Calculated properties

## amorphous SiO2 with 4.1 OH per nm², reaction BuCCH → C6H10(HO)* (in which the surface's Si-O bond parts, with what it took from the surface in brackets; BuCCH = 1-hexyne), 1.45 nm² cell
HSE06-D3(BJ)//r²SCAN+rVV10 results
remark: not checked against measurements; one patch of a glass that a learned potential made; the slab has a lower form
reaction energy (from the separated reactants to the adsorbed products): -0.89 eV

## *NbCl2 → *NbCl + *Cl on NbSi2(10-12) (Si-terminated)
optB88-vdW//rev-vdW-DF2 results
remark: the same calculation in rev-vdW-DF2 missed its lab check; the surface itself rearranges; the saddle has no imaginary mode on a rigid slab
activation barrier from the adsorbed reactant: 0.31 eV

## Al(CH3CH(CH2)CH3)2F adsorbed on Al/Co-terminated CoAl(110)
detailed balance with unit sticking on optB88-vdW//rev-vdW-DF2 results
remark: the same calculation in rev-vdW-DF2 missed its lab check on binding energies; some starts fell apart, so it may be short-lived
log10 of the desorption rate constant in s⁻¹ (200 °C): -2.9
log10 of the desorption rate constant in s⁻¹ (300 °C): 1.0
log10 of the desorption rate constant in s⁻¹ (400 °C): 3.7

## interstitial Cl in amorphous InGaZnO4 of low density (5.53 g/cm³), charge -1, as a chloride ion, with Cl bonded to In at 2.55 Å, In at 2.71 Å
DFT (r2SCAN) results
remark: a learned potential made the glass
highest harmonic wavenumber of the defect's atoms, with the host held: 239 cm-1
Bader charge of that Cl: -0.66 e